DFT results

r²SCAN predicts that GaNbZn(100) (space group P4/nmm, no. 129) (film 5.5 angstroms in thickness) has a surface energy γ of 2.03 J/m².
GGA-PBEsol gives the (110) surface of Ta6Ru5Rh (space group C2/m) (8.1 Å film) a surface energy γ of 3.26 J/m².
r²SCAN gives RhS₄Ti₂(110) (space group C2/m, no. 12) (film 9.7 angstroms in thickness) a surface energy γ of 0.79 J/m².
LDA predicts that CaGa₃Ir(100) (space group I4mm, no. 107) (film 8.4 angstroms in thickness) (remark: doubtful: it includes the strain energy of another functional's geometry) has a surface energy γ of 1.12 J/m².
r2SCAN+SOC gives Rh₃SiY₂(101̄0) (space group P6₃/mmc, no. 194) (film 4.7 angstroms in thickness) (remark: doubtful: it includes the strain energy of another functional's geometry) a surface energy γ of 1.72 J/m².
HSE predicts that AuInSc(112̄0) (space group P6₃/mmc, no. 194) (film 9.5 angstroms in thickness) (remark: doubtful: it includes the strain energy of another functional's geometry) has a surface energy γ of 1.15 J/m².
r2SCAN+rVV10 predicts that the (100) surface of YTi2Co2 (space group I4/mmm) (16.4 Å film) has a surface energy γ of 2.17 J/m².
r2SCAN+D4+SOC gives the (110) surface of AgZn2Ga (space group P4/mmm) (7.2 Å film) a surface energy γ of 0.65 J/m².
TM gives MgSr₅(101̄0) (space group P6̄2m, no. 189) (film 18.2 angstroms in thickness) (remark: doubtful: it includes the strain energy of another functional's geometry) a surface energy γ of 0.50 J/m².
r²SCAN gives AuCaGa(100) (space group Imm2, no. 44) (film 9.0 angstroms in thickness) a surface energy γ of 1.03 J/m².
SevenNet-0 (machine-learned potential) gives the (001) surface of In2O3 (space group C2/m) (6.6 Å film) a surface energy γ of 0.66 J/m².
SevenNet-l3i5 (machine-learned potential) predicts that FOPu(100) (space group P4/nmm, no. 129) (film 3.9 angstroms in thickness) has a surface energy γ of 0.52 J/m².
rev-vdW-DF2 predicts that InPt₃Rh(001) (space group Cmcm, no. 63) (film 7.9 angstroms in thickness) (remark: doubtful: it includes the strain energy of another functional's geometry) has a surface energy γ of 1.94 J/m².
HSE predicts that C₄NbTaTi₂(110) (space group P4mm, no. 99) (film 8.8 angstroms in thickness) (remark: doubtful: it includes the strain energy of another functional's geometry) has a surface energy γ of 1.66 J/m².
SevenNet-0+D3(BJ) (machine-learned potential) predicts that the (110) surface of GeO2 (space group C2/m) (11.3 Å film) has a surface energy γ of 1.76 J/m².
r2SCAN+rVV10 predicts that the (010) surface of Ba2AgCu (space group P21/m) (6.9 Å film) has a surface energy γ of 0.58 J/m².